V$_4$MoCr$_3$ (Pmmm), Co dopant on a Cr site (Co$_\text{Cr}$) (14-fold site), 1 in 12 by PET-OMat-S (machine-learned potential) → energy of substitution -0.4 eV
ScZrTi2P2 (I4mm), B substituting for P (next to 4 Sc, 4 Ti and 1 Zr), 1 in 10 by DFT-PBEsol → energy of substitution 3.0 eV
Sr$_3$Cd$_2$P$_4$ (C2/m), C dopant on a P site (C$_\text{P}$) (8-fold site), 1 in 16 by r2SCAN+D3(BJ)-ATM (remark: doubtful: it includes the strain energy of another functional's geometry) → energy of substitution 3.7 eV
HfZr$_2$TiSe$_8$ (P3m1), P dopant on a Se site (P$_\text{Se}$) (site 7 of 8), 1 in 32 by DFT (LDA) (remark: doubtful: it includes the strain energy of another functional's geometry) → energy of substitution 1.6 eV